NaLiZnO2 (P3m1), -1.2% uniaxial strain along [0001] | LDA | computed band gap 1.87 eV
orthorhombic arsenious sulfide (As2S3) (#62) | rev-vdW-DF2 | computed band gap 1.07 eV; vs measured: As2S3 (amorphous): optical gap 2.27 eV
PtCuPTe2 (Cmc21), +2% biaxial strain in the (100) plane | PBEsol | mean density of states in a window of roughly ±0.2 eV centred on E_F 0.276 states/eV per atom | strain energy per atom 8.139 meV/atom | average in-plane normal stress (+ tensile, − compressive) 3.011 GPa
cubic Cd7Ir3 (#229), biaxial ε_∥ = -0.5%, (111) plane | OFR2 | mean density of states in a window of roughly ±0.4 eV centred on E_F 0.493 states/eV per atom
Ta3NbO10 (Cm), -1.6% biaxial strain in the (001) plane | HSE06 | average volume per atom 13.4 A^3/atom
orthorhombic V2Zr4Ge5 (#72) | r2SCAN+rVV10 (remark: doubtful: it includes the strain energy of another functional's geometry) | ΔE_f -0.78 eV/atom
cubic RhHfLiGe (#216) | r2SCAN | average volume per atom 14.9 A^3/atom
tetragonal Rh2BaP2 (#139) | PBEsol | ΔE_f -1.03 eV/atom